Computed values

surface reaction Ru(dmpd)2* -> Ru(CH3C(CH)CHC(CH2)CH3)(dmpd)* + H* over the (10-15) facet of Ru precovered with 5.9 CO per nm², 1.69 nm² cell, dmpd: 2,4-dimethylpentadienyl | harmonic transition-state theory on r2SCAN+rVV10//rev-vdW-DF2 (remark: the same calculation in rev-vdW-DF2 missed its lab check on clean surfaces' barriers; any barrier to entering the layer is left out; may be too fast, as any rise to the separated fragments isn't counted) | log10 of the reaction probability per collision from the gas (300 °C, if the layer doesn't block it) 0.0